Q: What does transition-state theory on HSE06-D3(BJ)//r2SCAN+rVV10 with a ωB97M-V cluster correction give for the etch step (*O)3SiCl + H2O(g) → (*O)2SiCl(OH) + *OH (H2O breaking the Si-O back bond) on α-cristobalite SiO2(101) slab terminated by 4.9 single Si–OH groups per nm² of surface (1.63 nm² slab model) (remark: r2SCAN+rVV10 missed its lab check on barriers; a higher saddle may lie on the way)?
A: The log10 of the rate of crossing the barrier in s⁻¹ (from the gas at 1 Torr, per free site, 25 °C) is -17.8, the log10 of the rate of crossing the barrier in s⁻¹ (from the gas at 1 Torr, per free site, 250 °C) is -9.3, the log10 of the rate of crossing the barrier in s⁻¹ (from the gas at 1 Torr, per free site, 600 °C) is -4.7, the log10 of the rate constant of crossing the barrier in s⁻¹ (from the adsorbed state, 25 °C) is -16.9, the log10 of the rate constant of crossing the barrier in s⁻¹ (from the adsorbed state, 250 °C) is -4.5 and the log10 of the rate constant of crossing the barrier in s⁻¹ (from the adsorbed state, 600 °C) is 2.0.

Q: What does transition-state theory on RPBE//r2SCAN+rVV10 give for the reaction Ge2H6(g) → GeH3* + GeH3* (dissociative adsorption; the two halves go to facing atoms of two dimer rows) at whichever two nearby dimer atoms give the lowest path (bare Si and bare Si) on clean dimer-reconstructed Si(001)-2×1, four dimers per supercell (lateral cell area of 1.18 nm²) (remark: r2SCAN+rVV10 missed its lab check on barriers; a spin crossing wasn't calculated; a state with two lone dangling bonds may have a lower, spin-polarized form)?
A: The log10 of the rate of crossing the barrier in s⁻¹ (from the gas at 1 Torr, per free site, 400 °C) is -4.7, the log10 of the rate of crossing the barrier in s⁻¹ (from the gas at 1 Torr, per free site, 600 °C) is -3.2, the log10 of the rate of crossing the barrier in s⁻¹ (from the gas at 1 Torr, per free site, 800 °C) is -2.2 and the log10 of the rate of crossing the barrier in s⁻¹ (from the gas at 1 Torr, per free site, 1000 °C) is -1.5.